Calculated properties

[PBEsol on HSE06 geometries] monoclinic gallium sesquioxide, Hf_Ga-Li_Ga associate, charge +1, spin 1, on the Ga site with 4 O at a mean 1.84 Å and the Ga site with 6 O at a mean 2.00 Å, about C1 symmetry, nucleus: Li with 4 O at 1.82 to 1.94 Å, part of the defect, 1.94 Å from the atom with the most spin: isotropic ⁷Li hyperfine coupling a = -2.73 MHz, axial ⁷Li hyperfine coupling b (A∥ = a + 2b) = -1.07 MHz, quadrupole coupling eQVzz/h of ⁷Li = 0.10 MHz, net spin on the atom (in its Voronoi cell) = -0.005 electrons